Calculated properties

Calculations on Ni on Cu's site in CuAl2 [I4/mcm] with RPBE on r2SCAN geometries (remark: not checked against measurements) yield a solution energy of Ni relative to bulk Ni and bulk Cu of -0.88 eV.